SrMg$_2$P$_2$ (11-20) surface (P-3m1, #164), 8.6 Å thick film / DFT (PBEsol) / electron affinity: 2.78 eV
Ga$_2$Al$_3$As$_4$Sb (010) surface (Imm2, #44), 8.2 Å thick film / r2SCAN meta-GGA / electron affinity: 4.03 eV
rhombohedral ordered In0.2Ga0.2Al0.6P (R3m, #160), (11-20) surface, 3.9 Å film / LAK / electron affinity: 3.54 eV
β-TaNO (110) surface, 10.5 Å thick film / r2SCAN meta-GGA / electron affinity: 3.40 eV
ordered Sc$_{0.5}$Ga$_{0.5}$N (10-10) surface (R-3m, #166), 3.6 Å thick film / HSE06 hybrid DFT / electron affinity: 2.99 eV
LiSb3O4Cl2 (Amm2), (110) surface, 5.6 Å film / r2SCAN+rVV10 (remark: doubtful: the cell's symmetry or starting geometry may have kept it from a lower structure) / electron affinity: 2.90 eV
Sn$_2$S$_2$SeTe (Pm, #6), nanosheet, 1-layer slab / r2SCAN+D3(BJ) (remark: doubtful) / electron affinity: 5.68 eV
YAsS (Pnma), (010) surface, 3.8 Å film / HISS / electron affinity: 4.54 eV
alpha-V2O5 (Pmmn), (100) surface, 3.5 Å film / DFT-LDA / electron affinity: 5.57 eV [expt.: V2O5 (Pmmn): electron affinity = 6.46 eV]
FrTlCl$_3$, thin (110)-oriented layer, t ≈ 8 Å, outermost Cl atoms replaced with F / DFT (PBEsol) / electron affinity: 3.91 eV
NaBi$_3$O$_4$Br$_2$ (110) surface (Amm2, #38), 7.8 Å thick film / N12 / electron affinity: 2.77 eV
PdN$_2$O$_6$, neutral oxygen vacancy (V$_{O}$) (site 1 of 3) in a sheet, simulation box of 36 atoms / vdW-DF3-opt2 (remark: doubtful: it relaxed to a cell whose proportions differ from the given one's by over 8%) / electron affinity: 5.62 eV